DFT results

Q: What does a calculation of effective masses (r2SCAN on HSE06's structure, without spin-orbit coupling) give for ZnMgO2 [I41/amd, No. 141] (remark: or more)?
A: The largest principal effective mass of holes is 50 m_e.